Computed values

Formula  Symmetry  System  Theory  Remark  Result
Os  P63/mmc  Ir migration by the vacancy mechanism, on Os's site, paired with a vacancy of Os  PBEsol on r2SCAN geometries  not checked against measurements  E_m in the (001) plane 3.29 eV; upper bound on the migration barrier for three-dimensional diffusion 3.47 eV; peak energy of the highest impurity–vacancy exchange step, measured from the most strongly bound impurity–vacancy pair 3.08 eV; solute–vacancy binding enthalpy at 0 K (positive when the pair is bound) 0.18 eV
IrSi  Pnma  Mg migration by the interstitial mechanism, axes b < a < c  RPBE on r2SCAN geometries  not checked against measurements  energy barrier for migration parallel to [010] 1.24 eV; E_m in the (100) plane 1.70 eV; E_m (3D) 2.02 eV; solution energy at the highest saddle point, relative to bulk Mg 2.74 eV; ΔE (true interstitial − most stable form, on a host atom's site) 0.88 eV; activation energy for migration as a true interstitial, with no stop on a host atom's site 0.82 eV
W2C  P-31m  In migration by the vacancy mechanism, on W's site, paired with a vacancy of W  r²SCAN  not checked against measurements; activation energies built on it missed their lab check  E_m in the (001) plane 3.63 eV; upper bound on the migration barrier for three-dimensional diffusion 3.90 eV; peak energy of the highest impurity–vacancy exchange step, measured from the most strongly bound impurity–vacancy pair 3.63 eV
diffusion of the interstitial N along the coincidence interface of tetragonal MoSi2(110) with β-Si3N4(0001)  -  matched at 3:1 surface cells, rotated by 29.9°, Si3N4 strained by 3.1% and 2.8%  r²SCAN  this method missed its lab check; an idealized interface  barrier height for diffusive migration along [-111] 2.43 eV; E_m (in-plane, ⊥ [-111]) 2.43 eV; excess migration barrier over bulk for the easiest direction 1.47 eV; migration barrier in the easiest direction minus the bulk's, plus the segregation energy -3.08 eV
diffusion of the B interstitial or interstitialcy along the Σ5 (210)[001] symmetric tilt grain boundary in diamond-cubic Si  -  charge state q = +1  r²SCAN  not checked against measurements; no finite-size charge correction  barrier height for diffusive migration along [001] 0.92 eV; barrier height for diffusive migration along [1-20] 1.04 eV; excess migration barrier over bulk for the easiest direction 0.19 eV
Ta4N5  I4/m  diffusion of interstitial iron  PBEsol on r2SCAN geometries  not checked against measurements; a lower path may be missing  E_m (3D) 4.69 eV; solution energy at the highest saddle point, relative to bulk Fe 6.65 eV
Ti2AlN  P6_3/mmc  vacancy-mediated germanium diffusion, substituting for Al, as a complex with a vacant Al site  PBEsol on r2SCAN geometries  not checked against measurements; activation energies built on it missed their lab check  E_m in the (001) plane 0.80 eV; peak energy of the highest impurity–vacancy exchange step, measured from the most strongly bound impurity–vacancy pair 0.61 eV
TaN  P-6m2  Li migration by the vacancy mechanism, on Ta's site, paired with a vacancy of Ta  PBEsol on r2SCAN geometries  not checked against measurements; a structure wasn't relaxed in its final electronic state; activation energies built on it missed their lab check  E_m in the (001) plane 2.91 eV; upper bound on the migration barrier for three-dimensional diffusion 4.57 eV; peak energy of the highest impurity–vacancy exchange step, measured from the most strongly bound impurity–vacancy pair 0.53 eV
diffusion of the interstitial C in bulk MnP-type NiSi  -  -  r²SCAN  not checked against measurements  migration energy 1.02 eV
diffusion of the pair of substitutional S and a vacancy on Rh sites along the Σ5 (310)[001] symmetric tilt grain boundary in CsCl-type RhAl  -  -  PBEsol  not checked against measurements  barrier height for diffusive migration along [001] 1.95 eV
titanium trialuminide (TiAl3)  I4/mmm  vacancy-mediated cadmium diffusion, substituting for Al, as a complex with a vacant Al site  PBEsol on r2SCAN geometries  not checked against measurements; an upper bound; activation energies built on it missed their lab check  E_m in the (001) plane 0.91 eV; upper bound on the migration barrier for three-dimensional diffusion 1.51 eV; peak energy of the highest impurity–vacancy exchange step, measured from the most strongly bound impurity–vacancy pair 0.85 eV
NbC  Fm-3m  In migration by the interstitial mechanism  r²SCAN  not checked against measurements  E_m (3D) 3.32 eV; solution energy at the highest saddle point, relative to bulk In 14.39 eV; ΔE (true interstitial − most stable form, on a host atom's site) 1.61 eV; activation energy for migration as a true interstitial, with no stop on a host atom's site 1.72 eV